- trigonal HfMoN₂ (space group P3, trigonal), neutral Mo-site vacancy (3-fold site), 36-atom host supercell, chemical potentials taken from the elemental phases: vdW-DF (remark: doubtful: it includes the strain energy of another functional's geometry) defect formation enthalpy ΔHf 3.32 eV
- monoclinic Bi₃SbTe₆ (space group Cm, monoclinic), neutral antisite Sb on the Bi sublattice (site 3 of 3), 30-atom host supercell, chemical potentials taken from the elemental phases: PBEsol+D3(BJ) (remark: doubtful: it includes the strain energy of another functional's geometry) defect formation enthalpy ΔHf 0.30 eV
- orthorhombic Ti₂SiGe (space group Pmmm, orthorhombic), neutral Si-site vacancy, 32-atom host supercell, chemical potentials taken from the elemental phases: PET-OMat-S (machine-learned potential) defect formation enthalpy ΔHf 1.78 eV
- tetragonal WSi₂, neutral O interstitial, (001) biaxial strain ε = -2.4%, 27-atom cell, W-rich limit: DFT (PBE) defect formation enthalpy ΔHf 2.98 eV
- orthorhombic Ga₃AlP₄ (space group Amm2, orthorhombic), neutral Al self-interstitial, 32-atom host supercell, chemical potentials taken from the elemental phases: PET-OMat-S (machine-learned potential) defect formation enthalpy ΔHf 2.73 eV
- orthorhombic TaNbO₅ (space group Immm, orthorhombic), neutral Ta-site vacancy, 42-atom host supercell, chemical potentials taken from the elemental phases: SevenNet-l3i5 (machine-learned potential) defect formation enthalpy ΔHf 16.65 eV
- trigonal HfWN₂ (space group P3, trigonal), neutral antisite W on the Hf sublattice (6-fold site), 36-atom host supercell, chemical potentials taken from the elemental phases: DFT (PBE) defect formation enthalpy ΔHf 4.40 eV
- Sc3InN4 (space group Pmmm), neutral Sc vacancy (site 2 of 2), 32-atom cell, from the pure elements: r2SCAN meta-GGA (remark: doubtful: it includes the strain energy of another functional's geometry) defect formation enthalpy ΔHf 9.84 eV
- trigonal HfZrCrN₃ (space group P3m1, trigonal), neutral N-site vacancy (next to 3 Cr and 3 Hf), 36-atom host supercell, chemical potentials taken from the elemental phases: DFT (PBE) defect formation enthalpy ΔHf 1.98 eV
- WMo2TiSe8 (space group P-6m2), neutral Se vacancy (site 4 of 4), 36-atom cell, from the pure elements: DFT (PBE) (remark: doubtful: it includes the strain energy of another functional's geometry) defect formation enthalpy ΔHf 2.84 eV
- gamma-Si₃N₄ (space group Fd3̄m, cubic), neutral N-site vacancy, Si-rich limit, 28-atom supercell: DFT (PBEsol) (remark: doubtful: it includes the strain energy of another functional's geometry) defect formation enthalpy ΔHf 3.21 eV
- monoclinic CaLaCu₄Ge₄ (space group C2/m, monoclinic), neutral Cu-site vacancy (site 2 of 2), 30-atom host supercell, chemical potentials taken from the elemental phases: MACE-MPA-0 (machine-learned potential) defect formation enthalpy ΔHf 0.73 eV
- rhombohedral Ge₅SiN₈ (space group R3̄m, rhombohedral), neutral Ge-site vacancy (6-fold site), 28-atom host supercell, chemical potentials taken from the elemental phases: DFT (PBE) (remark: doubtful: it includes the strain energy of another functional's geometry) defect formation enthalpy ΔHf 7.00 eV
- trigonal WMoS₂Se₂ (space group P3m1, trigonal), neutral S-site vacancy (next to 3 Mo), 24-atom host supercell, chemical potentials taken from the elemental phases: PBE+D3(BJ) defect formation enthalpy ΔHf 3.53 eV
- monoclinic Ga₂TeSe (space group Cm, monoclinic), neutral Te-site vacancy (site 2 of 3), 36-atom host supercell, chemical potentials taken from the elemental phases: SCAN (remark: doubtful: it includes the strain energy of another functional's geometry) defect formation enthalpy ΔHf 2.45 eV
- Mg4CdZnO6 (space group P2/m), neutral Mg vacancy (site 2 of 2), 24-atom cell, from the pure elements: r2SCAN+rVV10 (remark: doubtful: it includes the strain energy of another functional's geometry) defect formation enthalpy ΔHf 8.24 eV